F-passivated 2×1 Si(100) surface with each dimer atom capped by a single F, one impact of a neutral 5 eV H atom, θ = 0°, impact point 0.1 Å from the uppermost Si atom, impact parameter 0.59 Å to an F at +1.5 Å and 0.10 Å to an Si at 0 Å relative to the top, T$_s$ = 0 K, at the instant of maximum projectile force by r²SCAN molecular dynamics (remark: the total energy wasn't well conserved; one trajectory, not a mean) -> kinetic energy of the projectile 1.32 eV